Simulation summary

HSE run on P21/c Hf0.5Zr0.5O2 co-doped with 12.5% Y and 6.25% Ge on the cation sublattice, charge-compensated by vacancies on 3.12% of O sites, stress-free, one quasi-random Hf13Zr13Y4Ge2O62 cell (remark: not checked against measurements) finished: shortest edge of the pseudocubic cell = 5.173 Å, middle edge of the pseudocubic cell = 5.189 Å, longest edge of the pseudocubic cell = 5.330 Å